At the at 0 K, the Pockels tensor level, TeS4O14 in P21/c shows a largest linear electro-optic coefficient at constant strain of 0.00 pm/V, a clamped (n³r/ε)_max with ε along the field of 0.00 pm/V and a maximum n³r (clamped) of 0.00 pm/V.